## (CH3)2NNH2 adsorbed on the Rh(111) surface with 1.9 preadsorbed Cp ligands per nm², slab area 1.57 × 10⁻¹⁴ cm² per cell
r2SCAN+rVV10//rev-vdW-DF2 results
remark: the same calculation in rev-vdW-DF2 missed its lab check on clean surfaces; the slab's lower magnetic state isn't used
adsorption energy (negative if bound): -1.49 eV

## GaMe3 adsorbed on hydroxylated monoclinic ZrO2(-111), with 2.3 terminal OH, 2.3 bridging OH and 2.3 H2O per nm², adsorbed as the whole molecule, 0.75 per square nanometre
ωB97M-V//r2SCAN+rVV10 results
remark: not checked against measurements; a bond of the surface opens
adsorption energy (negative if bound): -1.10 eV

## CH3 adsorbed on Si-terminated MnP-type RhSi(011) (axes b < a < c) precovered with 4.4 CH2CHCH2 per nm², slab area 1.58 × 10⁻¹⁴ cm² per cell
r2SCAN+rVV10//rev-vdW-DF2 results
remark: the same calculation in rev-vdW-DF2 missed its lab check on clean surfaces; the layer rearranges into a higher form than its reference, and a lower one may exist
adsorption energy (negative if bound): -1.88 eV
change in adsorption energy from the clean surface (positive if weaker): 0.71 eV

## H2 on EtCp-precovered Ir(211) (2.2 EtCp/nm²), slab area 1.82 × 10⁻¹⁴ cm² per cell
RPBE//rev-vdW-DF2 results
remark: the same calculation in rev-vdW-DF2 missed its lab check on clean surfaces
adsorption energy (negative if bound): 0.04 eV

## NH3 adsorbed on Mo(110) with a precoverage of 1.8 CH2CHCHCH2 nm⁻², slab area 1.12 × 10⁻¹⁴ cm² per cell
r2SCAN+rVV10//rev-vdW-DF2 results
remark: the same calculation in rev-vdW-DF2 missed its lab check on clean surfaces; the layer has a lower arrangement that the search missed
adsorption energy (negative if bound): -1.07 eV
change in adsorption energy from the clean surface (positive if weaker): 0.14 eV

## SiH2Cl2 on Si-terminated tetragonal WSi2(112) with 4.0 N(CH3)2 nm⁻² preadsorbed, slab area 1.24 × 10⁻¹⁴ cm² per cell
rev-vdW-DF2 results
remark: this method missed its lab check on clean surfaces
adsorption energy (negative if bound): -0.32 eV
change in adsorption energy from the clean surface (positive if weaker): 0.06 eV

## GaMe3 adsorbed on GaN(10-10), with one F on each top Ga and one H on each top N, adsorbed as the whole molecule, 1.01 per square nanometre
r2SCAN+rVV10 results
remark: not checked against measurements; at best metastable, as a reacted form is lower in r2SCAN+rVV10
adsorption energy (negative if bound): -0.87 eV

## Ru(CH2CHCHCH2)(PhEt) adsorbed on Ru(10-15) precovered with 5.9 CO per nm², 1.69 nm² cell, PhEt: ethylbenzene
RPBE//rev-vdW-DF2 results
remark: the same calculation in rev-vdW-DF2 missed its lab check on clean surfaces; an adsorbed state may be short-lived
adsorption energy (negative if bound): 0.07 eV
change in adsorption energy from the clean surface (positive if weaker): 1.82 eV

## H2 adsorbed on (112)-oriented, Si-terminated tetragonal MoSi2 after prior adsorption of 8.1 Cl atoms/nm², slab area 1.24 × 10⁻¹⁴ cm² per cell
RPBE//rev-vdW-DF2 results
remark: the same calculation in rev-vdW-DF2 missed its lab check on clean surfaces; the surface itself rearranges; the layer rearranges into a lower form than its reference; may include a further rebuilding of the surface
adsorption energy (negative if bound): 0.02 eV
change in adsorption energy from the clean surface (positive if weaker): 0.00 eV

## SiMe3Cl adsorbed on bare rutile GeO2(110), adsorbed as the whole molecule, 0.93 per square nanometre
rev-vdW-DF2//r2SCAN+rVV10 results
remark: not checked against measurements; depends on the slab's thickness; at best metastable, as a reacted form is lower in r2SCAN+rVV10
adsorption energy (negative if bound): -0.83 eV

## c-C(CCH2)CHCHCHCH on CoSi2(110) with mixed Co/Si termination
r2SCAN+rVV10//rev-vdW-DF2 results
remark: the same calculation in rev-vdW-DF2 missed its lab check
adsorption energy (negative if bound): -3.40 eV
formation energy (against CH4(g) and H2(g)): 8.01 eV

## Si2Cl6 on CO-covered, Si-terminated Mo3Si(110) (CO coverage 3.0 nm⁻²), slab area 1.35 × 10⁻¹⁴ cm² per cell
optB88-vdW//rev-vdW-DF2 results
remark: the same calculation in rev-vdW-DF2 missed its lab check on clean surfaces
adsorption energy (negative if bound): -0.85 eV

## acetic acid adsorbed on Ge(111), with one H on each top Ge atom, coverage 0.80 per nm², intact
RPBE-D3//r2SCAN+rVV10 results
remark: not checked against measurements
adsorption energy (negative if bound): -0.20 eV

## CH3OH(ads) on NiAl(100) with Al termination
RPBE//rev-vdW-DF2 results
remark: the same calculation in rev-vdW-DF2 missed its lab check
adsorption energy (negative if bound): -0.52 eV
formation energy (against CH4(g), H2O(g) and H2(g)): 0.77 eV

## CH2CHCCH adsorbed on the Si/Ti-terminated Ti5Si3(0001) surface
optB88-vdW//rev-vdW-DF2 results
remark: the same calculation in rev-vdW-DF2 missed its lab check; the program warned about an electronic state
adsorption energy (negative if bound): -4.54 eV
formation energy (against CH4(g) and H2(g)): 2.25 eV

## SiH2I2 adsorbed on H-terminated 4H-SiC(0001), with one H on each top Si atom, adsorbed as the whole molecule, 1.02 per square nanometre
HSE06-D3//r2SCAN+rVV10 results
remark: not checked against measurements
adsorption energy (negative if bound): -0.55 eV

## SiH3(NiPr2) on the fully Si–H terminated Si(110) surface, adsorbed as the whole molecule, 0.80 per square nanometre
HSE06-D3//r2SCAN+rVV10 results
remark: not checked against measurements
adsorption energy (negative if bound): -0.55 eV

## CH3F(ads) on Ni2Al3(10-11) with Al termination
rev-vdW-DF2 results
remark: this method missed its lab check
adsorption energy (negative if bound): -0.36 eV
formation energy (against CH4(g), HF(g) and H2(g)): 0.75 eV

## CH3 adsorbed on Al-terminated RuAl(100) precovered with 1.9 chd per nm², 1.61 nm² cell, chd: 1,3-cyclohexadiene
RPBE//rev-vdW-DF2 results
remark: the same calculation in rev-vdW-DF2 missed its lab check on clean surfaces
adsorption energy (negative if bound): -1.97 eV

## NiCl2 on Ni/Si-terminated NiSi(111) in the presence of preadsorbed chlorine (6.9 × 10¹⁴ atoms/cm²), slab area 1.16 × 10⁻¹⁴ cm² per cell
r2SCAN+rVV10//rev-vdW-DF2 results
remark: the same calculation in rev-vdW-DF2 missed its lab check on clean surfaces; the layer rearranges into a higher form than its reference, and a lower one may exist
adsorption energy (negative if bound): -2.32 eV

## adsorbed CO on bare amorphous HfO2, adsorbed as the whole molecule, 0.84 per square nanometre
rev-vdW-DF2//r2SCAN+rVV10 results
remark: not checked against measurements; one small patch, and a learned potential made the glass
adsorption energy (negative if bound): -0.72 eV

## AlH3(N(CH3)3) adsorbed on Al/Cu-terminated θ-CuAl2(101)
r2SCAN+rVV10//rev-vdW-DF2 results
remark: the same calculation in rev-vdW-DF2 missed its lab check; a bond is so stretched that an adsorbate may be little more than its pieces
adsorption energy (negative if bound): -1.40 eV
formation energy (against Al(s), CH4(g), NH3(g) and H2(g)): 1.52 eV

## CoCp(CO)2 adsorbed on fluorinated anatase TiO2(101), with 5.2 terminal F and 5.2 bridging F per nm², coverage 0.86 per nm², intact
r2SCAN+rVV10 results
remark: not checked against measurements; the gap nearly closes, so it's sensitive to the cell and method
adsorption energy (negative if bound): -0.94 eV

## Si(OEt)4 adsorbed on hydroxylated wurtzite ZnO(0001), with 5.6 bridging OH per nm², adsorbed as the whole molecule, 0.92 per square nanometre
r2SCAN+rVV10 results
remark: not checked against measurements; the slab has an unscreened polarization field; a bond of the surface opens
adsorption energy (negative if bound): -2.20 eV

## SiCl4 adsorbed on Si-terminated C54-TiSi2(111) precovered with 10.3 Cl per nm², 1.36 nm² cell
RPBE//rev-vdW-DF2 results
remark: the same calculation in rev-vdW-DF2 missed its lab check on clean surfaces; the surface itself rearranges; the layer rearranges into a lower form than its reference; an adsorbed state may be short-lived; the layer has a lower arrangement that the search missed; may include a further rebuilding of the surface
adsorption energy (negative if bound): 0.24 eV
change in adsorption energy from the clean surface (positive if weaker): 0.02 eV

## Cl* on Si-terminated IrSi(011), axes b < a < c, pre-covered by 8.9 Cl*/nm², slab area 1.57 × 10⁻¹⁴ cm² per cell
r2SCAN+rVV10//rev-vdW-DF2 results
remark: the same calculation in rev-vdW-DF2 missed its lab check on clean surfaces
adsorption energy (negative if bound): -2.65 eV
change in adsorption energy from the clean surface (positive if weaker): 1.15 eV

## atomic Cl adsorbed on Ru/Si-terminated CsCl-type RuSi(110) precovered with 8.2 Cl per nm², slab area 0.97 × 10⁻¹⁴ cm² per cell
RPBE//rev-vdW-DF2 results
remark: the same calculation in rev-vdW-DF2 missed its lab check on clean surfaces; the surface itself rearranges; the layer rearranges into a higher form than its reference, and a lower one may exist; the layer has a lower arrangement that the search missed; the search may have missed a lower arrangement of the layer
adsorption energy (negative if bound): -1.48 eV
change in adsorption energy from the clean surface (positive if weaker): 1.04 eV

## AlH(CH3)2 adsorbed on the PF3-precovered (3.3 nm⁻²), Al/Co-terminated CoAl(110) surface, slab area 0.91 × 10⁻¹⁴ cm² per cell
rev-vdW-DF2 results
remark: this method missed its lab check on clean surfaces; a pose with a barely broken bond is lower; an adsorbed state may be short-lived; only a state on top of the layer, and a chemisorbed one may have been missed; it may split as it lands
adsorption energy (negative if bound): -0.39 eV

## Co(CO)3(NO) adsorbed on the CO-precovered (3.4 nm⁻²), Co/Si-terminated CoSi(100) surface, slab area 1.17 × 10⁻¹⁴ cm² per cell
rev-vdW-DF2 results
remark: this method missed its lab check on clean surfaces; an adsorbed state may be short-lived; it may split as it lands
adsorption energy (negative if bound): -2.00 eV

## adsorption of O2 on InP(100)-(2×2) with P–P dimers, each bonded to one H, adsorbed as the whole molecule, 0.72 per square nanometre
RPBE-D3//r2SCAN+rVV10 results
remark: not checked against measurements; a bond of the surface opens
adsorption energy (negative if bound): -1.07 eV

## InMe3 adsorbed on α-cristobalite SiO2(101) with 4.9 OCH3 per nm², coverage 0.61 per nm², intact
rev-vdW-DF2//r2SCAN+rVV10 results
remark: not checked against measurements; at best metastable, as a reacted form is lower in r2SCAN+rVV10
adsorption energy (negative if bound): -0.54 eV

## adsorbed (CH3)3Ga on a bare GaP(110) surface, adsorbed as the whole molecule, 0.80 per square nanometre
rev-vdW-DF2//r2SCAN+rVV10 results
remark: the same calculation in r2SCAN+rVV10 missed its lab check; at best metastable, as a reacted form is lower in r2SCAN+rVV10
adsorption energy (negative if bound): -0.91 eV